SiGe3O8 [P3m1] by DFT-PBE → density 2.501 g/cm³, avg. NN distance rNN 1.693 Å, unit-cell edge length a 5.594 Å, lattice parameter c 9.163 Å, avg. distance from Si to its 4 NNs 1.636 Å, avg. distance from Ge to its 4 NNs 1.741 Å
Si7Ge [Cm], neutral Si vacancy (site 7 of 7), 32-atom cell by HSE06@PBE (remark: doubtful: the cell, or its vacuum, may be too small for this result) → calculated widest band gap in the vicinity of the Fermi level 0.821 eV, calculated HOMO-LUMO energy gap ΔEHL 0.821 eV
tetragonal Li4Sr3PbN4 [I-42m, tetragonal] by PET-OMat-S (machine-learned potential) → enthalpy of formation -0.39 eV/atom
CaMnSi [P4/nmm], (100) surface, 7.9 Å film by RPBE (remark: doubtful: it includes the strain energy of another functional's geometry) → surface energy 1.18 J m⁻²
InAlGa2O6 [P1], neutral H interstitial, 30-atom cell by DFT-PBEsol (remark: doubtful: it relaxed to a cell whose proportions differ from the given one's by over 8%) → calculated widest band gap in the vicinity of the Fermi level 1.947 eV, calculated HOMO-LUMO energy gap ΔEHL 0.000 eV
hexagonal InAl3C3 [P-6m2, hexagonal], neutral carbon monovacancy (VC) (4-fold site), supercell size: 28 atoms by DFT-r2SCAN → mean outward displacement of first-shell atoms from the defect site 0.157 Å, max. displacement of host atoms 0.281 Å
orthorhombic TiTaNbMo3 [Cmm2, orthorhombic] by DFT (LDA) → electronic DOS in a window of about ±0.2 eV centered on the Fermi energy 0.894 states/eV per atom
trigonal CoZnTe2 [P-3m1, trigonal], (10-10) face, d_slab = 14.5 Å by DFT-PBEsol → calculated band gap 0.00 eV